{"formula": "ordered Mg0.5Cd0.5Se", "sg": "P-4m2, #115", "xc": "SCAN", "remark": "doubtful: it includes the strain energy of another functional's geometry", "heat of formation [eV/atom]": -1.07}